ZrSiC2 in P3m1
functional: DFT-PBEsol
remark: doubtful
electron effective mass: 0.82 mₑ

ordered Si0.5Ge0.5 in P-3m1
functional: DFT-r2SCAN
electron effective mass: 0.22 mₑ

cubic SnTiO3 in Pm-3m
functional: DFT-r2SCAN
remark: doubtful
electron effective mass: 0.69 mₑ

KAg2PS4 in I-42m, at 2 GPa
functional: r²SCAN+D3(BJ)
electron effective mass: 0.26 mₑ